DFT results

* BiBr2I (C2/m): LDA me* 0.62 m₀
* hafnium molybdenum selenide (HfMo2Se8) (P-3m1): rVV10 (remark: doubtful: the gap is so narrow that the bands may be inverted) me* 0.58 m₀
* NbOI2 (C2/m): r2SCAN+D3(BJ) (remark: doubtful) me* 0.54 m₀
* TlInMnSnI6 (R3): LDA me* 0.67 m₀
* BiSF (P63mc), on the lattice of BiSeF: GLLB-SC me* 0.56 m₀
* aluminum nitride (AlN), sheared by +1.5% between the [1-100] and [11-20] axes: MS2 me* 0.30 m₀
* scandium indium aluminum nitride (Sc2In2Al3N7) (Cm), -0.8% axial strain in the [010] direction: r2SCAN me* 0.87 m₀
* MgAu2SiSe4 (I-42m): HSE06 me* 0.10 m₀